Simulation summary

We ran r2SCAN on Sn6Ge2Te5Se3 (space group Immm) and found that its density is 6.192 g/cm3, its mean NN distance is 2.999 Å, its a is 6.157 Å, its b is 6.158 Å, its c is 24.51 Å and its mean separation ⟨d⟩ between tellurium and its 6 closest neighbors is 3.092 Å.
When Cd2CaSbBr3 (space group P4/mmm) is calculated with mBEEF, the mean density of states in a window of roughly ±0.4 eV centred on E_F is 0.270 states/eV per atom.
When the (100) surface of ordered Mg0.5Cd0.5Te (space group Pmn21) (11.4 Å film) is calculated with optB88-vdW, the electron affinity χ is 3.77 eV.
When IrMoZrHf (space group F-43m) is calculated with HSE06, the mean density of states in a window of roughly ±0.2 eV centred on E_F is 0.646 states/eV per atom and the mean Fermi velocity ⟨v_F⟩ is 5.016 10⁵ m/s.
We ran HSE06 on Ta2CuO6 (space group Imm2) and found that its total magnetic moment per atom is 0.11 μ_B/atom.
We ran PBEsol on the (10-10) surface of Ru5Ni (space group R32) (4.0 Å film) and found that its surface energy is 3.40 J/m2.
When Ni8CoFe (space group P4/m) is calculated with EAM (force field), the volume is 11.0 Å^3/atom.
We ran PBEsol on Pd8Fe (space group I4/mmm) and found that its bulk modulus is 203 GPa.